| Crystal | Symmetry | Functional | Result |
|---|---|---|---|
| Cd3Zn4O7 | Cm | r2SCAN | a-axis length 14.64 Å; unit cell dimension b 3.344 Å; unit-cell edge length c 8.281 Å |
| Ca2Pd6Sn | P-3 | TM | DOS within ~0.4 eV of EF 0.427 states/eV per atom |